r²SCAN gives hexagonal Ir₂Sr (P6₃/mmc, #194) a D_calc of 13.79 g/cm3, a cohesion energy of 5.67 eV atom⁻¹ and a density of states at the Fermi level of 0.74 per eV per atom.

r2SCAN+rVV10 predicts that trigonal C₁₂ClILi₂ (P3, #143) has a net magnetic moment μ of 0.00 μ_B/atom.

r2SCAN+U gives LaFeTh2O6 (R-3m) a net magnetic moment μ of 0.00 μ_B/atom.

r2SCAN+rVV10 predicts that tetragonal Ag₂RbSbTe₄ (I4̄2m, #121) has a net magnetic moment μ of 0.00 μ_B/atom.